Simulation summary

crystal  space group  theory  Eb^exc of the direct-exciton ground state [eV]  reflectance at 589 nm [%]  n(589 nm)
cubic strontium aluminum niobate (Sr2AlNbO6)  Fm-3m  G0W0+BSE  0.959  11.72  2.041